First-principles data

hybrid DFT (HSE06) gives rhombohedral ordered Mg0.8Hg0.2S0.4Se0.6 (R3m) (+1.2% shear strain between [11-20] and [0001]) a mean nearest-neighbor separation of 2.515 angstrom, a minimum first-shell distance around Se of 2.551 angstrom and a first-shell Se bond distance (max.) of 2.648 angstrom. WC gives tetragonal intermetallic NbZn6Sn (P4/mmm) (on the lattice of NbPd6Sn) a computed E_gap of 0.00 eV. DFT (r2SCAN) gives Pb5S3Se2 (R-3m) a computed minimum direct band gap of 0.660 eV. DD-r2SCANH gives orthorhombic lead zinc telluride (PbZn2Te3) (Imm2) (on the lattice of HgZn2Te3) a computed E_gap of 1.35 eV. hybrid DFT (HSE06) predicts that trigonal rubidium cadmium indium iodide (RbCdInI6) (P312) has a computed minimum direct band gap of 2.714 eV. GAM gives hexagonal intermetallic BaY (P-6m2) a D(E) averaged from about 0.2 eV below to about 0.2 eV above EF of 2.085 states/eV per atom, an average band velocity magnitude at EF of 1.770 10⁵ m/s, an isotropically averaged Drude plasma energy of 2.426 eV, an intraband plasma frequency ωp (E ∥ ab) of 2.485 eV, a bare c-axis plasma frequency ωp,c of 2.304 eV and a direction-averaged ρλ of 18.56 10⁻¹⁶ Ω m². AM05 predicts that rhombohedral ordered ZnS0.4Se0.4Te0.2 (R3m) (remark: doubtful: it includes the strain energy of another functional's geometry) has a ΔHf of -0.61 eV atom⁻¹. DFT-LDA predicts that Cu2ScGaS4 (I-4) (remark: doubtful) has a harmonic mean of the directional hole effective masses of 2.512 m₀. HSE06+D3(BJ) gives trigonal HfZr2S2Se4 (P3m1) (+0.75% biaxial strain in the (0001) plane) a computed minimum direct band gap of 1.646 eV, a strain energy of 1.260 meV/atom and an average of the two in-plane principal stresses (tension taken as positive) of 1.161 GPa. PET-OMAD-S+D3(BJ) (machine-learned potential) predicts that rhombohedral KIBr2 (R-3m) has a C11 of 21.23 GPa, a C12 of 15.65 GPa, a C13 of 8.34 GPa, a C33 of 25.19 GPa and a C44 of 6.54 GPa. DFT (r2SCAN) predicts that KNa2VO8 (I-42m) has a harmonic mean of the directional hole effective masses of 5.102 m₀ and a Γ-point frequency of the computational cell's topmost phonon branch of 965.0 cm-1. DFT (PBEsol) predicts that trigonal molybdenum tantalum niobium carbide (MoTaNb2C2) (P3m1) has a D(E) averaged from about 0.2 eV below to about 0.2 eV above EF of 0.367 states/eV per atom, a G_VRH of 126.4 GPa, a modulus of elasticity (Hill average) of 325.5 GPa, a C11 of 464.7 GPa, a C12 of 152.2 GPa and a C13 of 147.2 GPa.